First-principles data

We ran DFT (PBE) on ordered Si0.75Ge0.25O2 in C2 (remark: doubtful: it includes the strain energy of another functional's geometry) and found that its SiO2–GeO2 mixing energy (P41212 endmembers as reference) is 7.583 meV per atom.
When ordered Si0.25Ge0.75O2 in C2 is calculated with DFT (PBE), the SiO2–GeO2 mixing energy (P41212 endmembers as reference) is 7.832 meV per atom.
We ran DFT (PBE) on ordered Si0.5Ge0.5O2 in C2221 (remark: doubtful: it includes the strain energy of another functional's geometry) and found that its SiO2–GeO2 mixing energy (P41212 endmembers as reference) is 15.68 meV per atom.